Computed values

Crystal & Case & Method & Remark & Average nearest-neighbour bond length in cation plane 1 counted inwards from the surface (mean of upper and lower faces) [angstrom] & Average nearest-neighbour bond length in cation plane 2 counted inwards from the surface (mean of upper and lower faces) [angstrom] & Average nearest-neighbour bond length in cation plane 3 counted inwards from the surface (mean of upper and lower faces) [angstrom] & Average nearest-neighbour bond length in cation plane 4 counted inwards from the surface (mean of upper and lower faces) [angstrom] \\
\hline
a free-standing (011) film of 8 cation layers cut from monoclinic (P21/c) Hf0.5Zr0.5O2 & Hf and Zr in alternate planes, bare & r2SCAN+rVV10 & not checked against measurements & 2.069 & 2.128 & 2.131 & 2.136 \\
free-standing ZrO$_{2}$ slab (parent phase: monoclinic P21/c, orientation: (011), cation layers: 8) & 1x2 slab supercell without adsorbates & r2SCAN+rVV10 & not checked against measurements & 2.078 & 2.138 & 2.141 & 2.145 \\
free-standing (112) slab of tetragonal (P42/nmc) HfO$_{2}$ with 8 cation layers & +3% biaxially strained bare slab, indexed to a 3.6 × 3.6 × 5.2 Å cell & r2SCAN+rVV10 & not checked against measurements; the film left that phase as it relaxed, and what it became depends on the search & 1.978 & 2.062 & 2.074 & 2.076 \\